At the r²SCAN level, the H_i–Li_Al complex in aluminium nitride (charge +1, Cs symmetry, atom: the defect's H, with 1 N and 1 Li as neighbours) (remark: the ground state's spin is unsure) shows an Einstein wavenumber ν̃_E in the stiffest direction with the remaining atoms held fixed of 3371 1/cm, a middle principal Einstein frequency of the atom with the rest of the lattice held fixed of 744 1/cm and a ν̃_E (softest axis, all other atoms fixed) of 733 1/cm. According to r²SCAN, Hf on Ta's site in amorphous Ta40W35Si25 (mean over sites) (remark: not checked against measurements; a learned potential made the glass; only 2 sites gave a value; sites were chosen for an easy hop of the host's atom) has a binding energy of the solute–V_Ta pair at neighbouring sites (positive = bound) of 0.32 eV, an activation barrier for a jump into an adjacent vacant Ta site of 0.61 eV and a vacancy-hop activation energy relative to Ta self-diffusion (migration barrier difference minus binding energy) of -0.65 eV.